Calculated properties

We ran rev-vdW-DF2 on r2SCAN+rVV10 geometries on the reaction Y-O + NH3 → Y-NH2 + H-O of one molecule with one Y-O bond in non-crystalline Y2O3 (one bond selected for low ETS, r = 2.19 Å, CN(attacked Y) = 6 O, CN(leaving O) = 3 Y, θ(Y–O–Y) = 113° and 124° relative to the bond) (remark: barely checked against measurements; a learned potential made the glass; other bonds change too; probably about 0.2 eV too low, to judge by coupled cluster on molecules; the search is unsure in glasses with a metal; the attacked bond doesn't fully break; includes a lasting rearrangement of the glass) and found that its ETS (vs. free gas + empty glass) is 0.06 eV. When the reaction MoO2Br2* + SiCl3* → MoO2Br* + SiBrCl3* on Mo/Si-terminated tetragonal MoSi2(110) is calculated with RPBE//rev-vdW-DF2, the activation energy relative to the separately adsorbed reactants is 0.78 eV. We ran HSE06 on Cl on O's site in amorphous In-Zn oxide (In:Zn = 1:1) (mean over sites) (remark: a learned potential made the glass; not checked against measurements; a lower hop is often missed; one hop doesn't show how mobile it is) and found that its lowest energy barrier for one Cl jump between sites at charge state +1 is 2.09 eV. When F (interstitial) at the TiSi2(001)∥TiN(111) coincidence interface (Strukturbericht C54 TiSi2, N-terminated TiN) (a single solute atom per 1.38 nm², 7:19 in-plane cell ratio, misoriented by 4.2°, TiN strained -3.1%/-3.6%, shortest axis taken as a and longest as c) is calculated with RPBE (remark: the same calculation in r2SCAN missed its lab check; an idealized interface, with no sites tried inside the TiN; on the faces it's nearly two separate defects; the fracture surfaces are metastable; may depend strongly on the coverage; the host has moments that may be an artifact; the conductor would break within itself first), the effect of solute on work of separation, per solute atom, Rice-Wang (positive = cohesion-enhancing, negative = embrittling), TiN-side fracture surface carrying the solute is -1.38 eV. When the Y_Zr–N_O complex in zircon-type ZrSiO4 (charge 0, spin 1, about Cs symmetry, nucleus: Zr with 7 O at 2.06 to 2.30 Å and 1 N at 2.26 Å, 2.26 Å from the atom with the most spin) is calculated with DD-PBE0 on HSE06 geometries (remark: the isotropic part is numerically unsure by about 3 MHz; the isotropic part lacks core polarization), the ⁹¹Zr isotropic hyperfine coupling constant is 9.61 MHz. When a germanium adatom on tungsten (211) is calculated with transition-state theory on RPBE with PBEsol's prefactor (remark: the same calculation in r2SCAN+rVV10 missed its lab check on barriers), the site-to-site jump frequency per path along the easiest direction at 25 °C is 170000 s⁻¹, the site-to-site jump frequency per path along the easiest direction at 100 °C is 4.8e+06 s⁻¹, the site-to-site jump frequency per path along the easiest direction at 250 °C is 2.2e+08 s⁻¹ and the site-to-site jump frequency per path along the easiest direction at 400 °C is 1.8e+09 s⁻¹. We ran rev-vdW-DF2 on the band of the bend of OH bonded to Si (one mode per cell) at the reacting site after the step La-O-H* + Hf(NMe2)4 → La-O-Hf(NMe2)3* + HNMe2 (earlier: LaCp3 binds at O-H and loses Cp as CpH, then H2O replaces the grafted group's Cp with OH, releasing CpH (twice)) on α-cristobalite SiO2(101) surface with 4.9 single silanol groups per nm² (1.6 nm² surface cell) (remark: such values missed their lab check in r2SCAN+rVV10; other bonds also changed, which the equation doesn't show; the product may have lower forms) and found that its ν̃_harm is 978 1/cm. When Zn2SnO4 (P4122) with Al at 3.1×10²¹ cm⁻³ on 12.5% of Zn sites (supercell with periodic neutral dopants, first shell 6 O, lattice vectors of the undoped host (r2SCAN), local symmetry 2) is calculated with r2SCAN (remark: not checked against measurements), the interatomic distance from Al averaged over its first nearest neighbors (1NN) is 1.955 angstrom, the distance from Al to its closest neighboring atom is 1.918 angstrom, the longest Al nearest-neighbor bond length is 2.026 angstrom, the displacement of the Al atom from its ideal lattice site is 0.06 angstrom and the ⟨dNN⟩ of the replaced atom in the pure host is 2.123 angstrom. We ran r2SCAN with HSE06 band edges on a N_O center in hafnon (HfSiO4) (remark: an unsure finite-size correction; the host's gap may be too narrow; this method missed its lab check) and found that its charge-state transition level (4+/0) referenced to the VBM is 1.37 eV and its charge-state transition level (4+/0) under the CBM is 5.88 eV. We ran HSE06 on r2SCAN geometries on a Ga atom (bonded to 5 O; to 4 O without the defect; 2.40 Å from the defect) at interstitial H (charge +1; as a hydroxyl; nearest metals Ga at 2.3 Å, Ga at 2.4 Å, Ga at 2.6 Å, Ga at 3.3 Å and Ga at 3.3 Å) in amorphous ternary oxide containing gallium and zinc in a mole ratio of 2 to 1 (remark: such values missed their lab check; a learned potential made the glass) and found that its ⁷¹Ga quadrupole coupling C_Q (eQV_zz/h) is -11.3 MHz. We ran HSE06 on a Pt_Ga center in GaAs (Q = -2, S = 1/2, point group ~Cs) and found that its sum of As atomic spin populations is 0.41 electrons, its sum of Ga atomic spin populations is 0.16 electrons and its sum of Pt atomic spin populations is 0.43 electrons. We ran r2SCAN ΔSCF on an N atom (bonded to 6 Ti at 1.97 to 2.46 Å; 2.1 Å from the defect's centre; 4.0 Å into the electrode from the electrode's other outer plane) at interstitial O (3.2 Å into the electrode from the electrode's outer plane) in a stack of amorphous HfO2 sandwiched between TiN(001) electrodes (remark: atoms' shifts narrowly missed their lab check; one small model of the interface; the stack has a lower, rebuilt form) and found that its XPS binding-energy shift of N 1s from the same atom's defect-free value is -0.78 eV. We ran r2SCAN on Al on Si's site next to O on N's site in Si2N2O (Cmc21) (charge 0) (remark: such values missed their lab check) and found that its initial-state shift in N 1s core-electron binding energy (ΔCEBE) from its perfect-crystal value, for a single atom 2.8 Å from the defect center is 0.26 eV, its initial-state shift in N 1s core-electron binding energy (ΔCEBE) from its perfect-crystal value, for a single atom 3.0 Å from the defect center is 0.26 eV, its initial-state shift in O 1s core-electron binding energy (ΔCEBE) from its perfect-crystal value, for a single atom 3.1 Å from the defect center is 0.37 eV, its initial-state shift in Si 2p core-electron binding energy (ΔCEBE) from its perfect-crystal value, for a single atom 3.2 Å from the defect center is -0.21 eV, its initial-state shift in Si 2p core-electron binding energy (ΔCEBE) from its perfect-crystal value, for a single atom 3.5 Å from the defect center is -0.44 eV and its mean initial-state N 1s binding energy shift of 2 atoms at 3.6 Å from the defect centre, relative to the pristine crystal is 0.29 eV. When a Si atom (in Cl5Si2; bonded to 2 Cl and Si, and to 2 Cu of the surface) of reacted Si2Cl6 (split into Cl5Si2 (on Cu) and Cl (on Cu)) on bare Cu(100) (coverage 0.99 per nm²) is calculated with r2SCAN ΔSCF on r2SCAN+rVV10 geometries (remark: not checked against measurements; other products may be lower), the Si 2p3/2 binding energy shift with respect to Si bound to 3 Cl and another Si in gaseous Si2Cl6 (adsorbate-free surface's work function added) is -3.62 eV, the initial-state component of the Si 2p3/2 binding-energy shift with respect to Si bonded to 3 Cl and another Si in the free Si2Cl6 molecule (vacuum-referenced by adding the adsorbate-free surface's work function) is -0.95 eV and the screening contribution to the Si 2p3/2 binding energy shift with respect to Si bound to 3 Cl and Si in gaseous Si2Cl6 (adsorbate-free surface work function added) is -2.67 eV. When an In atom (bonded to 5 O; to 6 O without the defect; 2.62 Å from the defect) at an O vacancy holding one H (charge +1; as H on metal; the missing O was bonded to 4 In; nearest metals In at 2.0 Å, In at 2.4 Å, In at 2.5 Å, In at 2.6 Å and In at 3.4 Å) in amorphous In2O3 (a-In2O3) is calculated with LAK on r2SCAN geometries (remark: such values missed their lab check, which had only other elements; a learned potential made the glass), the ¹¹⁵In quadrupolar coupling constant C_Q is 163 MHz. We ran r2SCAN on r2SCAN+rVV10 geometries on a surface O atom (bonded to 2 H and Al; donating an H bond to O; 0.3 Å below the adsorbate-free surface's top heavy atom) beside intact adsorbed MeOH on α-Al2O3(0001) after hydroxylation, with 5.1 OH/nm² in terminal and 5.1 OH/nm² in bridging positions (areal coverage of 0.73 per square nanometer) (remark: a bond of the surface opens) and found that its Bader atomic charge q(O) in the electronic ground state is -1.38 e and its Bader charge on O in the core-hole state, including the charge of the hole is -0.86 e. When an O vacancy complexed with NH near the HfO2-Si(001) interface (interface 1 (upper Si(001) against HfO2) + 0.3 Å into a-HfO2) is calculated with HSE06 (remark: one site in one model; a metastable level; the passivant doesn't stay bonded at the defect; its rebonding leaves an atom further out short of a bond; this method missed its lab check), the trap energy ET − EV for the -1/-2 transition, referenced to the Si valence band is 0.42 eV. We ran a collision-limit estimate on ωB97M(2)//PBE0-D3(BJ) on the gas-phase reaction Sn(C5Me5)2 → Sn(C5Me5) + C5Me5 (remark: not checked against measurements) and found that its upper-limit estimate of log10(k∞ / s⁻¹) at T = 200 °C is -8.2, its upper-limit estimate of log10(k∞ / s⁻¹) at T = 300 °C is -3.3 and its upper-limit estimate of log10(k∞ / s⁻¹) at T = 400 °C is 0.2. When a Cd_Ge center in orthorhombic GeSe is calculated with r2SCAN+rVV10 with HSE06 band edges (remark: a charge may not be stable; unreliable, as a larger cell changes the relaxation energy greatly), the reorganization energy for hole capture by the q = -1 defect is 0.27 eV and the mean phonon energy ħω for hole capture at q = -1 is 18 meV. When the decomposition of SiH2Cl2* to SiHCl2* + H* over silicon-terminated tetragonal WSi2(112) with preadsorbed chlorine (8.0 atoms/nm²) (supercell area of 1.24 nm²) is calculated with harmonic transition-state theory on optB88-vdW//rev-vdW-DF2 (remark: the same calculation in rev-vdW-DF2 missed its lab check on clean surfaces' barriers; the layer has a lower arrangement that the search missed; the surface itself rearranges; counts from the reactant's rearranged layer; the top may be too high, as its layer is in a higher form than the reactant's; may include a further rebuilding of the surface), the log10 of the unblocked reaction probability per gas-surface encounter at 300 °C (no blocking by the layer) is -19.7. We ran HSE06 on the Cl_C–As_Si complex in 4H-SiC (P63mc, #186) (4H polytype, charge +1, spin 1/2, on the hexagonal site of C and the hexagonal site of Si, about Cs symmetry, nucleus: Si with 3 C at 1.83 Å and 1 Cl at 2.45 Å, with the most spin) and found that its atomic spin population (Voronoi partitioning) is 0.302 electrons, its s-orbital spin population in the atom's PAW sphere is 0.013 electrons, its PAW-sphere p spin population of the atom is 0.127 electrons and its Nd↑ − Nd↓ in the atom's PAW sphere is 0.013 electrons. We ran DD-PBE0 on HSE06 geometries on the Ca_Ga–Al_Ga complex in GaN (charge 0, spin 1/2, about C1 symmetry, nucleus: Ga with 4 N at 1.92 to 1.98 Å, 1.98 Å from the atom with the most spin) and found that its nuclear quadrupole coupling constant (NQCC) of gallium-69 is 24.3 MHz and its atomic spin population (Voronoi partitioning) is -0.005 electrons. We ran HSE06 on r2SCAN+rVV10 geometries on polar orthorhombic HfO2 (space group 29) with a cation-site Ce fraction of 12.5% (film orientation (111), +2% biaxial strain, single quasi-random Hf28Ce4O64 supercell, lowest unconstrained path located for switching 32 formula units) and found that its calculated Eg (at the transition state) is 3.82 eV. We ran LAK on r2SCAN geometries on an O atom (bonded to 2 Ga and 1 Zn; 2.75 Å from the defect) at an O vacancy (charge 0; the missing O was bonded to 1 In, 1 Ga and 2 Zn; nearest metals In at 1.6 Å, Ga at 1.9 Å, Zn at 2.1 Å, Zn at 2.1 Å and Zn at 3.5 Å) in amorphous multicomponent oxide with In, Ga and Zn cations in a mole ratio of 1:3:6 (remark: such values missed their lab check; a learned potential made the glass) and found that its nuclear quadrupole coupling constant C_Q of ¹⁷O is 4.67 MHz.